At the r2SCAN on HSE06 geometries level, sulfur at the carbon position complexed with a silicon vacancy in 4H-SiC (4H, q=0, S=1, C (h) / Si (h) pair, ≈Cs symmetry) shows a total spin-up minus spin-down population of the C atoms of 1.91 electrons, a total spin-up minus spin-down population of the S atoms of 0.02 electrons and a total spin-up minus spin-down population of the Si atoms of 0.06 electrons.